When Cd3SSe2 in Cc is calculated with PBEsol, the ΔH_f is -0.6 eV per atom.

When monoclinic ZrBr₂I₂ in C2/c, no. 15 is calculated with r2SCAN+D3(BJ), the ΔH_f is -1.6 eV per atom.

We ran r2SCAN+SOC on orthorhombic Zr₂IrPtSi₂ in Pmn2₁, no. 31 (remark: doubtful: it includes the strain energy of another functional's geometry) and found that its ΔH_f is -1.2 eV per atom.

We ran PET-MAD-S 1.6 (machine-learned potential) on Y6CSe3S2 in C2/m and found that its ΔH_f is -2.0 eV per atom.

We ran PBEsol on orthorhombic LuTaN₂O in Fmmm, no. 69 and found that its ΔH_f is -1.9 eV per atom.

We ran mBEEF on cubic Na₅Li₃ in Im-3m, no. 229 and found that its ΔH_f is 0.0 eV per atom.

We ran r2SCAN+D3(BJ)-ATM on triclinic Zr₈ZnCd₃O₂ in P1, no. 1 (remark: doubtful: it includes the strain energy of another functional's geometry) and found that its ΔH_f is -0.9 eV per atom.

When monoclinic W₂Ga₂Al₇ in C2/m, no. 12 is calculated with optB86b-vdW (remark: doubtful: it includes the strain energy of another functional's geometry), the ΔH_f is -0.1 eV per atom.